Simulation summary

At the transition-state theory on r²SCAN+rVV10 (no better than guessing on published processes) level, the initial uptake of bis(1-dimethylamino-2-propoxo)copper with no inhibitor on clean Ru(0001) vs. amorphous SiO2 with 4.1 OH/nm² (under 10 Pa of precursor) (remark: this method missed its lab check on sticking probabilities; first steps on ideal surfaces, not a film's selectivity; one patch of a glass that a learned potential made; the slab has a lower form; this approach missed its lab check on selectivity; uptake on Ru(0001) may be too high) shows a log10 of the uptake selectivity for Ru(0001) over SiO2 (ratio of rates) at 150 °C of 0.0, a log10 of the uptake selectivity for Ru(0001) over SiO2 (ratio of rates) at 250 °C of 0.0 and a log10 of the uptake selectivity for Ru(0001) over SiO2 (ratio of rates) at 350 °C of 0.0.